First-principles data

| formula | symmetry | case | theory | remark | formation energy (EF = Eg/2) [eV] |
|---|---|---|---|---|---|
| Li4CaB2O6 | Pnnm | La-for-Ca substitution, in the growth that favours it most | r²SCAN with HSE06 band edges | further charges may be stable | -0.45 |